[PBEsol] InGa4Sb5 in R3m: length of lattice vector a = 4.383 Å, cell length c = 53.67 Å, ρ_calc = 5.593 g cm⁻³, mean nearest-neighbour distance = 2.660 Å, separation of the closest pair of atoms = 2.641 Å
[MACE-MPA-0 (machine-learned potential)] In2AlP2Sb in Imm2: lowest zone-centre optic mode frequency (negative when imaginary) = 61.72 cm^-1
[PBEsol] dhcp aluminium (0001) surface in P6_3/mmc, 16.4 Å film: specific surface energy = 1.00 J/m^2 [expt.: Al (Fm-3m): mean surface energy = 1.08 J/m² (at the melting point)]
[PBEsol] CoAl6 in I4/mmm, Au atom occupying a Co lattice site, 1 in 5: length of lattice vector a = 2.807 Å, cell length c = 26.75 Å, mean dopant–neighbour distance over the 8 closest atoms = 2.606 Å, relative change in volume per atom = 1.883 %
[r2SCAN] Ga3Ge2 (10-11) surface in R-3m, 10.5 Å film: electron work function = 4.19 eV
[MACE-MPA-0+D3(BJ) (machine-learned potential)] GeSiP2 in Cm (remark: without LO-TO splitting): maximum zone-center phonon frequency (no LO-TO splitting) = 438 cm^-1
[MACE-MPA-0 (machine-learned potential)] Li2ScTa in Pmm2: bulk modulus B_0 = 49 GPa
[optB88-vdW] HfZrO4 (hafnium zirconate) in I-4m2, (100) surface, 8.0 Å film (remark: doubtful: it includes the strain energy of another functional's geometry): specific surface energy = 1.19 J/m^2
[LDA] AlGa2Nb3N8 in Pm: effective mass of electrons = 0.89 m_0
[LDA] Ge5Si in Cm, neutral Ge vacancy (next to 3 Ge and 1 Si), 30-atom cell, Si-rich: energy of formation = 2.94 eV
[PBEsol] HgCdSTe (11-20) surface in R3m, 8.7 Å film: theoretical direct band gap = 1.117 eV
[PBE+D3] ZnAs (zinc monoarsenide) in Pbca, (001) surface, 11.5 Å film: conduction band minimum below the vacuum level = 4.12 eV
[PBE] alpha-trimagnesium dibismuthide (11-20) surface, 9.4 Å film: mean nearest-neighbour distance = 2.938 Å, extent of the slab's atomic coordinates along the surface normal = 7.816 Å, separation of the closest pair of atoms = 2.899 Å
[PET-MAD-S 1.6+D3(BJ) (machine-learned potential)] InGa2Sb3 in Imm2: lowest zone-centre optic mode frequency (negative when imaginary) = 48.61 cm^-1
[r2SCAN] LaRh2B2C (100) surface in I4/mmm, 3.9 Å film: electron work function = 3.69 eV
[PBE+D3(BJ)] Sb4S3Se3 in P2/m, two-dimensional (2D) nanosheet, 1 layer: mean nearest-neighbour distance = 2.725 Å, distance between the outermost atomic planes = 6.997 Å, length of lattice vector a = 3.938 Å, cell length b = 6.807 Å
[PBE] Li2VO3 in Cc: V/N = 8.5 Å³ per atom
[PBEsol] cubic aluminium antimonide (110) surface, 13.2 Å film (remark: doubtful: it includes the strain energy of another functional's geometry): specific surface energy = 0.63 J/m^2
[PBE0@PBE] zinc-blende gallium monophosphide (110) surface in F-43m, 7.8 Å film: theoretical VBM–CBM gap = 2.62 eV [expt.: bulk GaP (F-43m): band gap = 2.24 eV (300 K)]
[PBEsol] Heusler LiAg2Sn, In atom occupying a Sn lattice site, 1 in 8: DOS within ~0.4 eV of E_F = 0.238 states/eV per atom
[r2SCAN] TiSnSe4 in P3m1, neutral native Ti interstitial, 24-atom cell, from the pure elements (remark: doubtful: it includes the strain energy of another functional's geometry): energy of formation = -1.78 eV
[LDA] Ti4O5 (100) surface in I4/m, 6.6 Å film: DOS within ~0.2 eV of E_F = 0.390 states/eV per atom
[PBEsol] InSn, (010)-oriented film, about 10 Å thick ({110} on the underlying cubic axes): electron work function = 4.03 eV
[r2SCAN] Co5O8 in F-43m, Cu substituting for Co (4-fold site), 1 in 10: total spin magnetic moment of the cell = 7.992 μB, largest single-site spin moment (m_max) = 2.823 μB